{"formula": "In4Ag7AuBi2Sb2", "sg": "Cm", "xc": "PET-OMAD-S (machine-learned potential)", "elastic Debye temperature [K]": 145.7}
{"formula": "Pt2Ni3Si2", "sg": "C2/m", "xc": "GGA-PBEsol", "elastic Debye temperature [K]": 347.6}
{"formula": "Pb2HgSnTe2Se2", "sg": "P2/m", "xc": "PET-MAD-S 1.6 (machine-learned potential)", "elastic Debye temperature [K]": 161.8}
{"formula": "SrAu2SnS4", "sg": "I222", "xc": "r²SCAN", "elastic Debye temperature [K]": 119.3}
{"formula": "MgZnCdHgTe4", "sg": "I-4", "xc": "MACE-MPA-0+D3(BJ) (machine-learned potential)", "elastic Debye temperature [K]": 159.9}
{"formula": "Hf5In2", "sg": "C2/m", "xc": "r²SCAN", "elastic Debye temperature [K]": 204.4}
{"formula": "MgBeSn2As4", "sg": "I-4", "xc": "GGA-PBEsol", "elastic Debye temperature [K]": 281.6}
{"formula": "Cd2ZnSeTe2", "sg": "I-4m2", "xc": "optB88-vdW", "elastic Debye temperature [K]": 174.7}
{"formula": "SrFe2O6", "sg": "P-31m", "xc": "r²SCAN", "elastic Debye temperature [K]": 485.1}
{"formula": "SnPbSb2O4Cl2", "sg": "Amm2", "xc": "MACE-MPA-0 (machine-learned potential)", "elastic Debye temperature [K]": 221.3}
{"formula": "Pb7S3Se4", "sg": "C2/m", "xc": "GGA-PBEsol", "elastic Debye temperature [K]": 215.0}
{"formula": "AgRh3Ni5", "sg": "Fmm2", "xc": "PET-OMat-S (machine-learned potential)", "elastic Debye temperature [K]": 382.2}
{"formula": "Ga5Sb3Se3", "sg": "Pmm2", "xc": "PET-OMat-S (machine-learned potential)", "elastic Debye temperature [K]": 212.0}
{"formula": "FrAgSnCl2F4", "sg": "C2", "xc": "HSE06", "elastic Debye temperature [K]": 128.1}
{"formula": "Zr5TaRu8Al2", "sg": "P2/m", "xc": "PET-OMat-S (machine-learned potential)", "elastic Debye temperature [K]": 400.4}
{"formula": "K4SrCd3Bi4", "sg": "I-42m", "xc": "r²SCAN", "elastic Debye temperature [K]": 141.1}
{"formula": "Au3Sn2Bi", "sg": "P21/m", "xc": "GGA-PBEsol", "elastic Debye temperature [K]": 105.3}
{"formula": "AuAsTe", "sg": "P21/c", "xc": "GGA-PBEsol", "elastic Debye temperature [K]": 168.4}
{"formula": "CdZn2Se2Te", "sg": "P3m1", "xc": "GGA-PBEsol", "elastic Debye temperature [K]": 219.8}
{"formula": "V2CuNi5", "sg": "Cmmm", "xc": "SevenNet-l3i5 (machine-learned potential)", "elastic Debye temperature [K]": 407.8}
{"formula": "Ta3W3Si2Ge", "sg": "P-62m", "xc": "PET-OMat-S (machine-learned potential)", "elastic Debye temperature [K]": 363.3}
{"formula": "Li2HgSiSe4", "sg": "I-42m", "xc": "GGA-PBEsol", "elastic Debye temperature [K]": 197.2}
{"formula": "In5GaAs2Sb4", "sg": "C2", "xc": "GGA-PBEsol", "elastic Debye temperature [K]": 213.7}
{"formula": "Cs2PtI2Br2", "sg": "Pmm2", "xc": "PET-OMat-S (machine-learned potential)", "elastic Debye temperature [K]": 90.66}